Calculated properties

We ran DFT (PBEsol) on the Te_P defect in Ca1 Ir1 Ni1 P2 (I-4m2) (1 in 10) and found that its electronic density of states near the Fermi level (within about 0.4 eV) is 0.494 states/eV per atom.